Calculations on the band of the O-H stretch of OH bonded to Mg and Si (one mode per cell) at the reacting site after the step Mg-O-H* + HfCl4 → Mg-O-HfCl3* + HCl (earlier: MgCp2 binds at O-H and loses Cp as CpH, then H2O replaces the grafted group's Cp with OH, releasing CpH) on α-cristobalite SiO$_{2}$(101) surface with 4.9 single silanol groups per nm² (simulation cell of 1.6 nm²) with PBEsol (remark: such values missed their lab check in r2SCAN+rVV10; the product may have lower forms) yield a harm. freq. of 3602 cm⁻¹.